Calculated properties

monoclinic CoTeO$_{4}$ (P2$_{1}$/c), face: (1 0 0) by a learned potential, on slabs that it relaxed and DFT didn't => mean surface energy of the equilibrium shape, from slabs that a learned potential relaxed and DFT didn't 1.38 J/m², share of the equilibrium shape on its main form of face, from slabs that a learned potential relaxed and DFT didn't 16 %, flatness of the equilibrium shape, from slabs that a learned potential relaxed and DFT didn't 1.003, elongation of the equilibrium shape, from slabs that a learned potential relaxed and DFT didn't 1.23, sphericity of the equilibrium shape, from slabs that a learned potential relaxed and DFT didn't 0.96, share of the equilibrium shape on {100}, from slabs that a learned potential relaxed and DFT didn't 0.00 %
CaNiP2O7 (P-1) by a learned potential, on slabs that it relaxed and DFT didn't => mean surface energy of the equilibrium shape, from slabs that a learned potential relaxed and DFT didn't 0.65 J/m², share of the equilibrium shape on its main form of face, from slabs that a learned potential relaxed and DFT didn't 27 %, flatness of the equilibrium shape, from slabs that a learned potential relaxed and DFT didn't 1.39, elongation of the equilibrium shape, from slabs that a learned potential relaxed and DFT didn't 1.09, sphericity of the equilibrium shape, from slabs that a learned potential relaxed and DFT didn't 0.86
tetragonal HfMgSc$_{2}$ (P4/mmm) by a learned potential, on slabs that it relaxed and DFT didn't => mean surface energy of the equilibrium shape, from slabs that a learned potential relaxed and DFT didn't 1.38 J/m², share of the equilibrium shape on its main form of face, from slabs that a learned potential relaxed and DFT didn't 24 %, flatness of the equilibrium shape, from slabs that a learned potential relaxed and DFT didn't 1.23, elongation of the equilibrium shape, from slabs that a learned potential relaxed and DFT didn't 1, sphericity of the equilibrium shape, from slabs that a learned potential relaxed and DFT didn't 0.95
tetragonal W$_{3}$B$_{2}$ (P4/mbm) by a learned potential, on slabs that it relaxed and DFT didn't => mean surface energy of the equilibrium shape, from slabs that a learned potential relaxed and DFT didn't 3.371 J/m², share of the equilibrium shape on its main form of face, from slabs that a learned potential relaxed and DFT didn't 35 %, flatness of the equilibrium shape, from slabs that a learned potential relaxed and DFT didn't 1.05, elongation of the equilibrium shape, from slabs that a learned potential relaxed and DFT didn't 1, sphericity of the equilibrium shape, from slabs that a learned potential relaxed and DFT didn't 0.96
SrGa2O4 (P21/c) by a learned potential, on slabs that it relaxed and DFT didn't => mean surface energy of the equilibrium shape, from slabs that a learned potential relaxed and DFT didn't 1.36 J/m², share of the equilibrium shape on its main form of face, from slabs that a learned potential relaxed and DFT didn't 22 %, flatness of the equilibrium shape, from slabs that a learned potential relaxed and DFT didn't 1.15, elongation of the equilibrium shape, from slabs that a learned potential relaxed and DFT didn't 1.07, sphericity of the equilibrium shape, from slabs that a learned potential relaxed and DFT didn't 0.955
monoclinic Mg$_{3}$Ba$_{2}$F$_{10}$ (C2/m) by a learned potential, on slabs that it relaxed and DFT didn't => mean surface energy of the equilibrium shape, from slabs that a learned potential relaxed and DFT didn't 0.76 J/m², share of the equilibrium shape on its main form of face, from slabs that a learned potential relaxed and DFT didn't 19 %, flatness of the equilibrium shape, from slabs that a learned potential relaxed and DFT didn't 1.13, elongation of the equilibrium shape, from slabs that a learned potential relaxed and DFT didn't 1.074, sphericity of the equilibrium shape, from slabs that a learned potential relaxed and DFT didn't 0.96
orthorhombic Y$_{6}$SbSe$_{4}$ (Cmcm) by a learned potential, on slabs that it relaxed and DFT didn't => mean surface energy of the equilibrium shape, from slabs that a learned potential relaxed and DFT didn't 0.93 J/m², share of the equilibrium shape on its main form of face, from slabs that a learned potential relaxed and DFT didn't 48 %, flatness of the equilibrium shape, from slabs that a learned potential relaxed and DFT didn't 1.018, elongation of the equilibrium shape, from slabs that a learned potential relaxed and DFT didn't 1.13, sphericity of the equilibrium shape, from slabs that a learned potential relaxed and DFT didn't 0.90
triclinic SnHf$_{3}$O$_{8}$ (P$\bar{1}$) by a learned potential, on slabs that it relaxed and DFT didn't => mean surface energy of the equilibrium shape, from slabs that a learned potential relaxed and DFT didn't 1.57 J/m², share of the equilibrium shape on its main form of face, from slabs that a learned potential relaxed and DFT didn't 21 %, flatness of the equilibrium shape, from slabs that a learned potential relaxed and DFT didn't 1.12, elongation of the equilibrium shape, from slabs that a learned potential relaxed and DFT didn't 1.011, sphericity of the equilibrium shape, from slabs that a learned potential relaxed and DFT didn't 0.91
HfNi3Si2 (C2/m) by a learned potential, on slabs that it relaxed and DFT didn't => mean surface energy of the equilibrium shape, from slabs that a learned potential relaxed and DFT didn't 2.39 J/m², share of the equilibrium shape on its main form of face, from slabs that a learned potential relaxed and DFT didn't 28 %, flatness of the equilibrium shape, from slabs that a learned potential relaxed and DFT didn't 1.04, elongation of the equilibrium shape, from slabs that a learned potential relaxed and DFT didn't 1, sphericity of the equilibrium shape, from slabs that a learned potential relaxed and DFT didn't 0.96
GaSnO2 (R-3m) by a learned potential, on slabs that it relaxed and DFT didn't => mean surface energy of the equilibrium shape, from slabs that a learned potential relaxed and DFT didn't 0.64 J/m², share of the equilibrium shape on its main form of face, from slabs that a learned potential relaxed and DFT didn't 66 %, flatness of the equilibrium shape, from slabs that a learned potential relaxed and DFT didn't 1.17, elongation of the equilibrium shape, from slabs that a learned potential relaxed and DFT didn't 1, sphericity of the equilibrium shape, from slabs that a learned potential relaxed and DFT didn't 0.88
monoclinic Zr$_{2}$Na$_{5}$F$_{13}$ (C2/m) by a learned potential, on slabs that it relaxed and DFT didn't => mean surface energy of the equilibrium shape, from slabs that a learned potential relaxed and DFT didn't 0.467 J/m², share of the equilibrium shape on its main form of face, from slabs that a learned potential relaxed and DFT didn't 23 %, flatness of the equilibrium shape, from slabs that a learned potential relaxed and DFT didn't 1.16, elongation of the equilibrium shape, from slabs that a learned potential relaxed and DFT didn't 1.04, sphericity of the equilibrium shape, from slabs that a learned potential relaxed and DFT didn't 0.93
monoclinic Ti$_{3}$Ba$_{3}$O$_{8}$ (C2/m) by a learned potential, on slabs that it relaxed and DFT didn't => mean surface energy of the equilibrium shape, from slabs that a learned potential relaxed and DFT didn't 1.114 J/m², share of the equilibrium shape on its main form of face, from slabs that a learned potential relaxed and DFT didn't 12 %, flatness of the equilibrium shape, from slabs that a learned potential relaxed and DFT didn't 1.1, elongation of the equilibrium shape, from slabs that a learned potential relaxed and DFT didn't 1.02, sphericity of the equilibrium shape, from slabs that a learned potential relaxed and DFT didn't 0.97
tetragonal NiAs$_{2}$O$_{4}$ (P4$_{2}$/mbc) by a learned potential, on slabs that it relaxed and DFT didn't => mean surface energy of the equilibrium shape, from slabs that a learned potential relaxed and DFT didn't 0.57 J/m², share of the equilibrium shape on its main form of face, from slabs that a learned potential relaxed and DFT didn't 49 %, flatness of the equilibrium shape, from slabs that a learned potential relaxed and DFT didn't 1, elongation of the equilibrium shape, from slabs that a learned potential relaxed and DFT didn't 1.691, sphericity of the equilibrium shape, from slabs that a learned potential relaxed and DFT didn't 0.87
In4SbTe3 (I4/mmm), face: (0 0 1) by a learned potential, on slabs that it relaxed and DFT didn't => mean surface energy of the equilibrium shape, from slabs that a learned potential relaxed and DFT didn't 0.43 J/m², share of the equilibrium shape on its main form of face, from slabs that a learned potential relaxed and DFT didn't 47 %, flatness of the equilibrium shape, from slabs that a learned potential relaxed and DFT didn't 1, elongation of the equilibrium shape, from slabs that a learned potential relaxed and DFT didn't 1.05, sphericity of the equilibrium shape, from slabs that a learned potential relaxed and DFT didn't 0.89, share of the equilibrium shape on {001}, from slabs that a learned potential relaxed and DFT didn't 23.3 %
orthorhombic RbGe$_{3}$As$_{3}$ (Pnma) by a learned potential, on slabs that it relaxed and DFT didn't => mean surface energy of the equilibrium shape, from slabs that a learned potential relaxed and DFT didn't 0.53 J/m², share of the equilibrium shape on its main form of face, from slabs that a learned potential relaxed and DFT didn't 33 %, flatness of the equilibrium shape, from slabs that a learned potential relaxed and DFT didn't 1.72, elongation of the equilibrium shape, from slabs that a learned potential relaxed and DFT didn't 1.01, sphericity of the equilibrium shape, from slabs that a learned potential relaxed and DFT didn't 0.88
Zr3Se (P42/n), face: (0 0 1) by a learned potential, on slabs that it relaxed and DFT didn't => mean surface energy of the equilibrium shape, from slabs that a learned potential relaxed and DFT didn't 1.75 J/m², share of the equilibrium shape on its main form of face, from slabs that a learned potential relaxed and DFT didn't 17 %, flatness of the equilibrium shape, from slabs that a learned potential relaxed and DFT didn't 1.01, elongation of the equilibrium shape, from slabs that a learned potential relaxed and DFT didn't 1, sphericity of the equilibrium shape, from slabs that a learned potential relaxed and DFT didn't 0.98, share of the equilibrium shape on {001}, from slabs that a learned potential relaxed and DFT didn't 3.7 %
hexagonal SrSi$_{4}$O$_{9}$ (P$\bar{6}$c2), face: (1 1 2) by a learned potential, on slabs that it relaxed and DFT didn't => mean surface energy of the equilibrium shape, from slabs that a learned potential relaxed and DFT didn't 1.57 J/m², share of the equilibrium shape on its main form of face, from slabs that a learned potential relaxed and DFT didn't 57 %, flatness of the equilibrium shape, from slabs that a learned potential relaxed and DFT didn't 1.11, elongation of the equilibrium shape, from slabs that a learned potential relaxed and DFT didn't 1, sphericity of the equilibrium shape, from slabs that a learned potential relaxed and DFT didn't 0.94, share of the equilibrium shape on {112}, from slabs that a learned potential relaxed and DFT didn't 0.00 %
hexagonal Sc$_{5}$Ge$_{3}$ (P6$_{3}$/mcm) by a learned potential, on slabs that it relaxed and DFT didn't => mean surface energy of the equilibrium shape, from slabs that a learned potential relaxed and DFT didn't 1.68 J/m², share of the equilibrium shape on its main form of face, from slabs that a learned potential relaxed and DFT didn't 27 %, flatness of the equilibrium shape, from slabs that a learned potential relaxed and DFT didn't 1.2, elongation of the equilibrium shape, from slabs that a learned potential relaxed and DFT didn't 1, sphericity of the equilibrium shape, from slabs that a learned potential relaxed and DFT didn't 0.97
CaSc2S4 (Pnma) by a learned potential, on slabs that it relaxed and DFT didn't => mean surface energy of the equilibrium shape, from slabs that a learned potential relaxed and DFT didn't 0.90 J/m², share of the equilibrium shape on its main form of face, from slabs that a learned potential relaxed and DFT didn't 33 %, flatness of the equilibrium shape, from slabs that a learned potential relaxed and DFT didn't 1.13, elongation of the equilibrium shape, from slabs that a learned potential relaxed and DFT didn't 1.009, sphericity of the equilibrium shape, from slabs that a learned potential relaxed and DFT didn't 0.93
rhombohedral chromium(III) fluoride (R$\bar{3}$c) by a learned potential, on slabs that it relaxed and DFT didn't => mean surface energy of the equilibrium shape, from slabs that a learned potential relaxed and DFT didn't 1.16 J/m², share of the equilibrium shape on its main form of face, from slabs that a learned potential relaxed and DFT didn't 45 %, flatness of the equilibrium shape, from slabs that a learned potential relaxed and DFT didn't 1, elongation of the equilibrium shape, from slabs that a learned potential relaxed and DFT didn't 1.04, sphericity of the equilibrium shape, from slabs that a learned potential relaxed and DFT didn't 0.92
K2MgZnF6 (P4/mmm) by a learned potential, on slabs that it relaxed and DFT didn't => mean surface energy of the equilibrium shape, from slabs that a learned potential relaxed and DFT didn't 0.62 J/m², share of the equilibrium shape on its main form of face, from slabs that a learned potential relaxed and DFT didn't 61 %, flatness of the equilibrium shape, from slabs that a learned potential relaxed and DFT didn't 1.02, elongation of the equilibrium shape, from slabs that a learned potential relaxed and DFT didn't 1, sphericity of the equilibrium shape, from slabs that a learned potential relaxed and DFT didn't 0.852
Li2Mg3Si2 (R3m) by a learned potential, on slabs that it relaxed and DFT didn't => mean surface energy of the equilibrium shape, from slabs that a learned potential relaxed and DFT didn't 0.74 J/m², share of the equilibrium shape on its main form of face, from slabs that a learned potential relaxed and DFT didn't 65 %, flatness of the equilibrium shape, from slabs that a learned potential relaxed and DFT didn't 1.15, elongation of the equilibrium shape, from slabs that a learned potential relaxed and DFT didn't 1, sphericity of the equilibrium shape, from slabs that a learned potential relaxed and DFT didn't 0.861
monoclinic Zn$_{3}$Te$_{2}$Se (Cc) by a learned potential, on slabs that it relaxed and DFT didn't => mean surface energy of the equilibrium shape, from slabs that a learned potential relaxed and DFT didn't 0.47 J/m², share of the equilibrium shape on its main form of face, from slabs that a learned potential relaxed and DFT didn't 33 %, flatness of the equilibrium shape, from slabs that a learned potential relaxed and DFT didn't 1.002, elongation of the equilibrium shape, from slabs that a learned potential relaxed and DFT didn't 1.01, sphericity of the equilibrium shape, from slabs that a learned potential relaxed and DFT didn't 0.90
tetragonal CdZr (P4/mmm) by a learned potential, on slabs that it relaxed and DFT didn't => mean surface energy of the equilibrium shape, from slabs that a learned potential relaxed and DFT didn't 1.75 J/m², share of the equilibrium shape on its main form of face, from slabs that a learned potential relaxed and DFT didn't 38 %, flatness of the equilibrium shape, from slabs that a learned potential relaxed and DFT didn't 1, elongation of the equilibrium shape, from slabs that a learned potential relaxed and DFT didn't 1.02, sphericity of the equilibrium shape, from slabs that a learned potential relaxed and DFT didn't 0.97